Q: What does r²SCAN give for an O atom (bonded to 3 In and 1 Ga; 2.97 Å from the defect) at interstitial H (charge +1; as a hydroxyl; nearest metals In at 2.5 Å, In at 2.7 Å, Ga at 2.7 Å, In at 2.7 Å and In at 2.9 Å) in amorphous InGaO_x (In/Ga = 2/1) (remark: such values missed their lab check; a learned potential made the glass)?
A: The quadrupole coupling C_Q of ¹⁷O is -2.10 MHz and the field-gradient asymmetry η is 0.74.

Q: What does r²SCAN give for an O atom (bonded to 2 In and 2 Ga at 2.00 to 2.28 Å) in amorphous InGaO_x (In/Ga = 1/2) (quenched, defect-free, sample ID 4) (remark: such values missed their lab check; a learned potential made the glass)?
A: The quadrupole coupling C_Q of ¹⁷O is 2.76 MHz and the field-gradient asymmetry η is 0.85.

Q: What does HSE06 on r2SCAN geometries give for an O atom (bonded to 3 In and 1 Zn; 3.46 Å from the defect) at interstitial H (charge -1; as H on metal; nearest metals Zn at 1.8 Å, In at 1.9 Å, Zn at 2.3 Å, Zn at 2.9 Å and In at 3.5 Å) in amorphous InZnO_x (In/Zn = 2/1) (remark: such values missed their lab check; a learned potential made the glass; usually not the lowest form at this charge)?
A: The quadrupole coupling C_Q of ¹⁷O is 1.75 MHz.

Q: What does HSE06 on r2SCAN geometries give for an O atom (bonded to 1 Ga and 2 Zn; to 1 Ga and 3 Zn without the defect; 2.85 Å from the defect) at an O vacancy holding one H (charge -1; as H on metal; the missing O was bonded to 1 Ga and 2 Zn; nearest metals Zn at 1.5 Å, Zn at 2.1 Å, Ga at 2.7 Å, Ga at 2.9 Å and Ga at 3.4 Å) in amorphous GaZnO_x (Ga/Zn = 1/1) (remark: such values missed their lab check; a learned potential made the glass; metals trap two of the electrons)?
A: The quadrupole coupling C_Q of ¹⁷O is 4.95 MHz.

Q: What does r²SCAN give for an O atom (bonded to 1 In and 2 Ga; 3.28 Å from the defect) at an O vacancy (charge 0; the missing O was bonded to 1 In and 2 Ga; nearest metals Ga at 1.6 Å, In at 1.7 Å, Ga at 2.8 Å, Ga at 3.2 Å and Ga at 3.6 Å) in amorphous In-Ga-Zn-O (In:Ga:Zn = 2:3:1) (remark: such values missed their lab check; a learned potential made the glass; includes a lasting rearrangement of the glass)?
A: The quadrupole coupling C_Q of ¹⁷O is 5.58 MHz and the field-gradient asymmetry η is 0.21.

Task: estimate the r²SCAN result for an O atom (bonded to 1 In and 3 Zn; 2.98 Å from the defect) at an O vacancy with one H 2.3 Å away (charge -1; as H on metal; the missing O was bonded to 1 Ga and 3 Zn; the metals nearest to the vacant site are Ga at 1.5 Å, Zn at 1.7 Å, Zn at 1.7 Å, Zn at 2.6 Å and In at 3.4 Å) in amorphous In-Ga-Zn-O (In:Ga:Zn = 1:3:6) (remark: such values missed their lab check; a learned potential made the glass; metals trap two of the electrons, and in HSE06 such forms are almost never as stable as charge +1).
Answer: quadrupole coupling C_Q of ¹⁷O 1.26 MHz and field-gradient asymmetry η 0.65

Q: What does r²SCAN give for an O atom (bonded to 3 In and 1 Ga; 3.56 Å from the defect) at interstitial H (charge +1; as a hydroxyl; nearest metals In at 2.6 Å, Ga at 2.6 Å, Ga at 2.7 Å, In at 2.9 Å and In at 2.9 Å) in amorphous In-Ga oxide (In:Ga = 3:1) (remark: such values missed their lab check; a learned potential made the glass)?
A: The quadrupole coupling C_Q of ¹⁷O is 1.13 MHz and the field-gradient asymmetry η is 0.28.

Task: estimate the LAK on r2SCAN geometries result for an O atom (bonded to 2 In and 2 Zn; 3.54 Å from the defect) at interstitial H (charge -1; as a hydroxyl; nearest metals Zn at 2.3 Å, Zn at 2.5 Å, In at 2.6 Å, In at 2.6 Å and In at 2.8 Å) in amorphous InZnO_x (In/Zn = 1/2) (remark: such values missed their lab check; a learned potential made the glass; it may ionize in a larger cell; metals trap two of the electrons, and in HSE06 such forms are almost never as stable as charge +1; includes a lasting rearrangement of the glass).
Answer: quadrupole coupling C_Q of ¹⁷O 2.96 MHz

Task: estimate the HSE06 on r2SCAN geometries result for an O atom (bonded to 1 In, 1 Ga and 1 Zn; 3.37 Å from the defect) at interstitial H (charge -1; as a hydroxyl; nearest metals Ga at 2.3 Å, Ga at 2.3 Å, Zn at 2.8 Å, Zn at 3.0 Å and In at 3.0 Å) in amorphous In-Ga-Zn-O (In:Ga:Zn = 1:2:1) (remark: such values missed their lab check; a learned potential made the glass; metals trap two of the electrons, and in HSE06 such forms are almost never as stable as charge +1; includes a lasting rearrangement of the glass).
Answer: quadrupole coupling C_Q of ¹⁷O 5.81 MHz

Task: estimate the r²SCAN result for an O atom (bonded to 2 Ga and 1 Zn at 1.82 to 1.98 Å) (the higher in coupling of 2 such) in amorphous In-Ga-Zn oxide (In:Ga:Zn = 1:4:1) (defect-free, quenched sample 3) (remark: such values missed their lab check; a learned potential made the glass).
Answer: quadrupole coupling C_Q of ¹⁷O 5.46 MHz and field-gradient asymmetry η 0.83

Task: estimate the HSE06 on r2SCAN geometries result for an O atom (bonded to 4 In; 3.67 Å from the defect) at interstitial H (charge -1; as H on metal; nearest metals In at 1.9 Å, In at 2.0 Å, In at 2.8 Å, In at 3.3 Å and In at 3.6 Å) in amorphous In2O3 (remark: such values missed their lab check; a learned potential made the glass; usually not the lowest form at this charge; the sign means little, as η is near 1).
Answer: quadrupole coupling C_Q of ¹⁷O -1.30 MHz

Q: What does HSE06 on r2SCAN geometries give for an O atom (bonded to 3 In and 1 Ga; 2.69 Å from the defect) at interstitial H (charge -1; as a hydroxyl; nearest metals Ga at 2.4 Å, In at 2.5 Å, Ga at 2.5 Å, Zn at 2.6 Å and Zn at 2.6 Å) in amorphous In-Ga-Zn oxide (In:Ga:Zn = 5:1:6) (remark: such values missed their lab check; a learned potential made the glass; it may ionize in a larger cell; metals trap two of the electrons, and in HSE06 such forms are almost never as stable as charge +1; includes a lasting rearrangement of the glass)?
A: The quadrupole coupling C_Q of ¹⁷O is 1.95 MHz.